Calculated properties

## LaCoIrGe2 (I-4m2, No. 119), neutral La(Ir), 25-atom cell, from the pure elements
HSE06 results
remark: doubtful: it includes the strain energy of another functional's geometry
defect formation energy: 4.12 eV

## Ru2CoNi3Al6 (P3m1, No. 156), neutral V(Ni) (site 1 of 3), 36-atom cell, from the pure elements
SOGGA results
remark: doubtful: it includes the strain energy of another functional's geometry
defect formation energy: 1.02 eV